Simulation summary

PBE+D3(BJ) run on TiSSe (space group P63mc), at the lattice parameters of MoSSe finished: average DOS within approximately ±0.2 eV of the Fermi level = 0.401 states/eV per atom